Computed values

* Ti8MnFe5Pd2 [I4/mmm, no. 139]: BEEF-vdW (remark: doubtful: it includes the strain energy of another functional's geometry) energy of mixing from Ti4Mn3Pd and Ti4Fe3Pd in the P4/mmm structure -13.64 meV/atom
* Ti4Mn2FePd [I-4m2, no. 119]: SevenNet-0 (machine-learned potential) energy of mixing from Ti4Mn3Pd and Ti4Fe3Pd in the P4/mmm structure -21.02 meV/atom